Calculated properties

Crystal & Theory & Remark & Log10 of the desorption rate constant in s⁻¹ (200 °C) & Log10 of the desorption rate constant in s⁻¹ (300 °C) & Log10 of the desorption rate constant in s⁻¹ (400 °C) \\
\hline
adsorbed CH$_3$C(CH$_2$)CH$_3$ on θ-CuAl$_2$(101) with mixed Al/Cu termination & detailed balance with unit sticking on r2SCAN+rVV10//rev-vdW-DF2 & the same calculation in rev-vdW-DF2 missed its lab check on binding energies & 10.2 & 11.1 & 11.6 \\
atomic F adsorbed on Al/Cu-terminated η2-CuAl(001) (axes b < c < a) & detailed balance with unit sticking on rev-vdW-DF2 & this method missed its lab check on binding energies & -47.1 & -36.4 & -28.9 \\
CH$_3$CHNCH$_3$ on Al-terminated Ni$_2$Al$_3$(10$\bar{1}$1) & detailed balance with unit sticking on r2SCAN+rVV10//rev-vdW-DF2 & the same calculation in rev-vdW-DF2 missed its lab check on binding energies & -6.9 & -2.5 & 0.5 \\
Al-terminated D0₂₃-ZrAl$_3$(110) with adsorbed Al(CH$_3$CH(CH$_2$)CH$_3$)2Br & detailed balance with unit sticking on optB88-vdW//rev-vdW-DF2 & the same calculation in rev-vdW-DF2 missed its lab check on binding energies; some starts fell apart, so it may be short-lived & 0.8 & 4.0 & 6.1 \\